Calculated properties

Task: estimate the PBE result for Sc5AlN6 in C2/m (+1% equibiaxial strain in (001)).
Answer: largest Al–ligand distance in the first coordination shell 2.196 angstrom and out-of-plane strain normal to (001) -0.419 %

Q: What does PBEsol give for Cu2AuIn2 in P3m1 (+2% biaxial strain in (10-10), no Poisson relaxation)?
A: The average DOS within approximately ±0.2 eV of the Fermi level is 0.261 states/eV per atom, the strain energy is 9.926 meV per atom and the average in-plane stress (σ_xx + σ_yy)/2 (tensile > 0) is 4.285 GPa.